At the DD-RSH-CAM level, a titanium dopant on an aluminum site in Al2 Se3 (space group Cc) (on the 4a site, fractional coordinates 0.03, 0.25, 0.5) shows an ε(1+/0) − Ev of 0.60 eV and an Ec − ε(0/1−) of 1.29 eV.

At the HSE06 + spin-orbit coupling level, Ag1 As2 In3 S2 (space group P-4m2) shows an undoped conductivity σ divided by scattering time τ at 600 K of 0.0052 ×10¹⁸ per Ω m s and an undoped conductivity σ divided by scattering time τ at 900 K of 0.089 ×10¹⁸ per Ω m s.

According to DD-RSH-CAM, interstitial B in PKU-5 (Al4B6O15) (remark: further charges may be stable) has an ε(1+/0) − Ev of 5.58 eV and an Ec − ε(1+/0) of 4.85 eV.

According to r2SCAN + spin-orbit coupling, electrons in BiSb3Te6 (space group R-3m) (remark: The undoped crystal's own electrons and holes change the coefficient by 10 μV/K or more up to 10¹⁸ per cm³ at 300 K, up to 10¹⁹ at 600 K and up to 10²⁰ at 900 K, and the second set's often at heavier doping and lower temperature too. Those values, of which some even have their sign reversed, hang on the gap, and on giving electrons and holes the same relaxation time. r2SCAN usually makes a gap too narrow. HSE06 gives these bands a gap of 0.14 eV) has a thermoelectric power (TEP) at 900 K with doping of 1e+18 per cubic centimetre of 44 uV/K and a thermoelectric power (TEP) at 900 K with doping of 1e+19 per cubic centimetre of 21 uV/K.

According to rev-vdW-DF2, SbAs (space group R3m) has an E_f of 0.0 eV/atom.

According to HSE06+D3, Ti4O7 (space group P-1) has a spin moment per Ti atom of 0.64 Bohr magnetons.

At the r2SCAN shifted to the HSE06 gap level, Li6 O6 Os1 (space group R-3) shows a real part of the complex refractive index at 589 nm of 1.06.

At the HSE06 + spin-orbit coupling level, In0.5Al0.5P/GaAs on In0.0625Ga0.9375As(001) shows a conduction band lineup (GaAs measured from In0.5Al0.5P) of -0.256 eV. Experimentally, the interface of GaAs with In0.5Al0.5P has a conduction band offset of 0.31 eV (In0.5Al0.5P's edge is the higher).

According to r2SCAN+rVV10, Ag2SnTe3 (space group Cmc21) has a Te rms displacement from equilibrium along a, ⟨u_a²⟩^(1/2), at 298 K of 0.153 Å, a √⟨u_b²⟩ of Te at 298 K of 0.154 Å and a Te c-axis RMS displacement at 298 K of 0.153 Å.

At the r2SCAN level, La4 Zn1 (space group I4/mmm) shows an EFG asymmetry parameter η at the Zn site of 0.00.

According to r2SCAN, the carbon–vacancy pair moving on the oxygen sublattice in zircon-type HfSiO4 (q = -2) (remark: only the highest hops were relaxed with spin polarisation) has an energy barrier for migration in at least the [0 1 0] direction of 3.79 eV.

At the r2SCAN level, LuNbO4 (space group C2/m) (at 300 K) shows a phonon frequency below which 50% of the heat is carried for a grain size of 100 nm of 89 cm^-1 and a phonon frequency below which 90% of the heat is carried for a grain size of 100 nm of 398 cm^-1.

According to r2SCAN + spin-orbit coupling, Ca2 Cr1 N2 (space group C2/m) has an orbital magnetic moment of chromium with spins along [−0.06 0 1] of -0.011 Bohr magnetons.

According to r2SCAN, Al1 B4 Nb3 (space group Pmmm) has a universal anisotropic index of 0.58.

According to r2SCAN, Ca1 Cu2 Zr1 (space group P4/mmm) has a critical temperature for antiferromagnetic order of 45 K, a magnetic transition temperature (MFA) of 84 K, a Curie–Weiss θ of 77 K and a maximum magnon velocity of 4.8 km/s.

At the r2SCAN + spin-orbit coupling level, Y2CoNiZn (space group Imm2) shows an orbital magnetic moment of yttrium with spins along [0 −0.08 1] of -0.005 Bohr magnetons, an orbital magnetic moment of cobalt with spins along [0 −0.08 1] of 0.065 Bohr magnetons, an orbital magnetic moment of nickel with spins along [0 −0.08 1] of 0.012 Bohr magnetons, an orbital magnetic moment of yttrium with spins along [0 1 0.19] of -0.002 Bohr magnetons, an orbital magnetic moment of cobalt with spins along [0 1 0.19] of 0.069 Bohr magnetons and an orbital magnetic moment of nickel with spins along [0 1 0.19] of 0.023 Bohr magnetons.